SevenNet-l3i5 (machine-learned potential) run on orthorhombic Ge₆Ta₂Zr (space group C222) finished: lowest zone-center optical phonon frequency (negative if imaginary) = 96.70 cm^-1
r2SCAN run on Mn4C5 (space group I4/m) finished: lowest zone-center optical phonon frequency (negative if imaginary) = 125.5 cm^-1
rVV10 run on monoclinic Bi₄Cl₄OSSe₂ (space group Cm) finished: harmonic average of the effective mass of holes over crystal directions = 1.049 m_0, highest zone-center phonon frequency of the computed cell = 396.6 cm^-1
PET-OMat-S (machine-learned potential) run on tetragonal Ga₂GeN₄Zn (space group I-42m) finished: cell volume per atom = 11.7 Å3/atom
r2SCAN run on hexagonal BaLiP (space group P-6m2) finished: cell volume per atom = 25.6 Å3/atom
rVV10+SOC run on rhombohedral CuSr₂Zn (space group R3m) finished: density of states N(E) averaged over approximately EF ± 0.2 eV = 0.672 states/eV per atom
mBEEF run on tetragonal AgNaS₄SnZn (space group I-4) (remark: doubtful) finished: harmonic average of the effective mass of holes over crystal directions = 0.750 m_0
r2SCAN+SOC run on hexagonal IrMo (space group P-6m2) finished: density of states N(E) averaged over approximately EF ± 0.2 eV = 0.741 states/eV per atom, average electron speed at the Fermi level = 5.893 10⁵ m/s